First-principles data

[SOGGA] Ga2Si2O7 [P21/c, monoclinic], Al substituting for Ga (Al(Ga)), 1-in-8 replacement (remark: doubtful: it includes the strain energy of another functional's geometry): substitution energy E_sub = -2.7 eV
[DFT (PBEsol)] TiW7 [P-4m2], Ag substituting for Ti, 1 in 4: DOS near EF (about ±0.4 eV) = 0.636 states/eV per atom
[DFT (r2SCAN)] RbKGa2H2 [Cm, monoclinic]: energy of mixing ΔE_mix (reference states: KGaH and RbGaH, both in space group R-3m) = 2.983 meV per atom
[DFT (PBEsol)] MoWPt2Pd2 [Pmm2]: cell volume per atom = 15 Å3/atom
[DFT (LDA)] lead tetraborate [Pmn21, orthorhombic]: calculated maximum gap around the Fermi energy = 4.087 eV, calculated HOMO-LUMO gap = 4.087 eV
[hybrid DFT (HSE06)] barium metavanadate [C222, orthorhombic]: calculated maximum gap around the Fermi energy = 4.326 eV, calculated HOMO-LUMO gap = 4.326 eV
[LAK] HPN2 [P212121, orthorhombic], neutral N vacancy (V(N)) (2-fold site), 32-atom simulation cell, with respect to the elemental phases (remark: doubtful: it includes the strain energy of another functional's geometry): E_f = 3.5 eV
[DFT (LDA)] U2Fe2Sn [P4/mbm, tetragonal]: DOS near EF (about ±0.2 eV) = 0.906 states/eV per atom